Compound & Symmetry & System & Method & Remark & Result \\
\hline
reaction Si2H6* → 2 SiH3* on Si-terminated ZrSi2(021) (axes c < a < b) & - & - & harmonic transition-state theory on r²SCAN+rVV10//rev-vdW-DF2 & the same calculation in rev-vdW-DF2 missed its lab check on barriers; a pose with a barely broken bond is lower; DFT didn't follow the whole path & log10 of the forward rate coefficient in s⁻¹ at 200 °C 11.4; log10 of the forward rate coefficient in s⁻¹ at 300 °C 11.6; log10 of the forward rate coefficient in s⁻¹ at 400 °C 11.7 \\
Y2MgCu2 & P4/mbm, #127 & at the r2SCAN equilibrium geometry & r²SCAN with spin–orbit coupling + Boltzmann transport with a constant mean free path & the same calculation in r2SCAN missed its lab check; the mean Hall coefficient's sign depends on the scattering that is assumed & ordinary low-field Hall coefficient R_H for B ∥ a at 295 K (negative for electrons) -0.293 ×10⁻¹⁰ m³/C; initial slope dρ_H/dB of the ordinary Hall resistivity at 295 K for B ∥ c (negative if electron-like) 0.404 ×10⁻¹⁰ m³/C; orientationally averaged weak-field ordinary Hall coefficient at 295 K -0.061 ×10⁻¹⁰ m³/C \\
Si(100)-(2×1):H with one H per dimer atom & - & reaction Si-H* + Ru(EtCp)(dmpd) → Si-Ru(dmpd)* + EtCpH (with further changes of bonds; Ru(EtCp)(dmpd) = (2,4-dimethylpentadienyl)(ethylcyclopentadienyl)ruthenium), 1.18 nm² surface unit cell & r²SCAN+rVV10 & other bonds change too & bond distance of the new Ru-Si bond in the final state 2.36 Å \\
the reaction SiF3N(CH3)2* → SiF2N(CH3)2* + F* on Si-terminated hexagonal MoSi2(10-11) & - & - & rev-vdW-DF2 & this method missed its lab check & energy barrier for the surface reaction from the adsorbed initial state 0.97 eV; transition-state level on the energy profile, with the gas-phase reactant as zero 0.46 eV \\
the reaction HCOOH* → HCO* + OH* on Ir(111) precovered with 11.6 F per nm² & - & 1.03 nm² cell & r²SCAN+rVV10//rev-vdW-DF2 & the same calculation in rev-vdW-DF2 missed its lab check on clean surfaces' barriers & energy barrier for the surface reaction from the adsorbed initial state 0.68 eV; activation barrier for the back reaction starting from separately adsorbed products 0.39 eV; coverage-induced shift of the transition-state energy from its clean-surface value, both relative to the gas phase -0.74 eV \\
amorphous oxide of Ga and Zn in the atomic ratio 1:1 & - & O atom (bonded to 1 Ga and 3 Zn; 2.75 Å from the defect) at an O vacancy holding one H (charge -1; as H on metal; the missing O was bonded to 1 Ga and 3 Zn; nearest metals Ga at 1.5 Å, Zn at 1.7 Å, Zn at 1.8 Å, Zn at 2.0 Å and Ga at 3.3 Å) & LAK on r²SCAN geometries & such values missed their lab check; a learned potential made the glass; metals trap two of the electrons, and in HSE06 such forms are almost never as stable as charge +1 & oxygen-17 quadrupolar coupling C_Q 2.07 MHz \\
monoclinic hafnium(IV) oxide & P21/c, #14 & carbon substituting for oxygen paired with carbon substituting for oxygen, charge +1, spin 1/2, on the O site with 3 Hf at a mean 2.08 Å and the O site with 3 Hf at a mean 2.08 Å, about C1 symmetry, nucleus: Hf with 6 O at 2.04 to 2.25 Å and 1 C at 2.33 Å, 3.25 Å from the atom with the most spin & PBEsol on HSE06 geometries & hardly checked against measurements for such a metal; the orbital term is left out, and may be large; the isotropic part lacks core polarization & isotropic hyperfine coupling constant of ¹⁷⁷Hf 51.5 MHz; axial hyperfine constant b of hafnium-177 with A∥ = a + 2b 4.54 MHz \\
elementary step MoO(OH)Br2* + * → MoO2Br2* + H* on Mo(110) & - & - & r²SCAN+rVV10//rev-vdW-DF2 & the same calculation in rev-vdW-DF2 missed its lab check & energy barrier for the surface reaction from the adsorbed initial state 0.53 eV \\
gas-phase dissociative electron attachment e⁻ + SiF2(OEt) → SiF2 + OEt⁻ & - & - & CCSD(T)//ωB97X-D3(BJ) & not checked against measurements & thermodynamic threshold (T = 0 K) 1.23 eV \\
4H-carborundum & - & interstitial iron, μ_tot(q = -1) = 1 μB, μ_tot(q = -2) = 0 μB & DD-r²SCAN & such values missed their lab check & luminescence band width at 0 K for capture of a hole by the defect with charge -2 0.39 eV \\
3C polytype of SiC (F-43m) with gallium substituting for 3.12% of the silicon at a dopant density of 1.5×10²¹ cm⁻³ & - & periodic dopants in the neutral charge state, lattice vectors of the r2SCAN-relaxed undoped host, spin-orbit effects omitted & LAK on r²SCAN geometries & not checked against measurements & impurity scattering potential for holes (rms matrix element times cell volume) at q = 0.72 Å⁻¹ and 0.16 eV from the valence band edge 45 eV Å³ \\
amorphous oxide of In and Zn in the atomic ratio 1:1 & - & In atom (bonded to 6 O; to 5 O without the defect; 3.47 Å from the defect) at interstitial H (charge -1; as H on metal; nearest metals Zn at 1.7 Å, Zn at 1.8 Å, In at 2.2 Å, Zn at 3.3 Å and Zn at 3.3 Å) & HSE06 on r²SCAN geometries & such values missed their lab check, which had only other elements; a learned potential made the glass; usually not the lowest form at this charge; includes a lasting rearrangement of the glass & ¹¹⁵In C_Q 228 MHz \\